First-principles data

Compound & Case & Functional & Remark & Initial-state chemical shift of the Zn 1s binding energy from its mean in the defect-free film [eV] & Initial-state Zn 1s core-level binding energy shift relative to the same atom in the defect-free structure [eV] \\
\hline
amorphous Ga-Zn oxide (Ga:Zn = 1:2) & Zn atom (bonded to 3 O; to 4 O without the defect; 2.28 Å from the defect) at an O vacancy holding two H (charge 0; as two H on metals; the missing O was bonded to 4 Zn; nearest metals Zn at 1.6 Å, Zn at 1.8 Å, Zn at 2.3 Å, Zn at 2.6 Å and Zn at 3.4 Å) & DFT-r2SCAN & not checked against measurements; a learned potential made the glass; with the core hole its sign may differ & 1.20 & 0.65 \\